Simulation summary

According to rigid-ion Morse (force field), Ba$_{2}$SnTiO$_{6}$ (P4/mmm) (+1% biaxial strain parallel to (110)) has an E(ε) − E(0) of 2.684 meV atom⁻¹ and a mean in-plane stress σ$_{∥}$ (positive = tensile) of 3.152 GPa. At the PBEsol+D3(BJ) level, β-GaS (P63/mmc) (+1.5% biaxial strain in the (0001) plane) shows an E(ε) − E(0) of 3.716 meV atom⁻¹ and a mean in-plane stress σ$_{∥}$ (positive = tensile) of 2.047 GPa. At the Stillinger-Weber (force field) level, Cd$_{7}$S$_{5}$Se$_{2}$ (I$\bar{4}$m2) (shear strain of +1.12% between the [001] and [110] directions) shows an E(ε) − E(0) of 0.433 meV atom⁻¹ and a shear stress τ of 0.484 GPa. At the PET-MAD-S 1.6 (machine-learned potential) level, a two-dimensional structure of Mo$_{3}$S$_{5}$Te (biaxial strain ε$_{∥}$ = +0.5%) shows an E(ε) − E(0) of 0.704 meV atom⁻¹ and an average in-plane stress σ$_{2D}$ (+ tensile, − compressive) of 0.718 N/m. At the PBE level, cubic cobalt(II,III) oxide ((001) in-plane biaxial strain of +4.5%, no out-of-plane cell relaxation) (remark: doubtful) shows an E(ε) − E(0) of 48.54 meV atom⁻¹ and a mean in-plane stress σ$_{∥}$ (positive = tensile) of 17.41 GPa. According to PBE, cubic strontium titanate (-1% biaxial strain parallel to (001)) has an E(ε) − E(0) of 2.955 meV atom⁻¹ and a mean in-plane stress σ$_{∥}$ (positive = tensile) of -3.683 GPa. At the PET-OMAD-S (machine-learned potential) level, ZrTiVN3 (P3m1) (-1.6% uniaxial strain along [1-100]) shows an E(ε) − E(0) of 2.185 meV atom⁻¹ and a uniaxial stress σ (positive in tension) of -4.491 GPa. At the Stillinger-Weber (force field) level, zinc-blende cadmium telluride (uniaxial strain ∥ [001]: -0.8%) shows an E(ε) − E(0) of 0.222 meV atom⁻¹ and a uniaxial stress σ (positive in tension) of -0.257 GPa.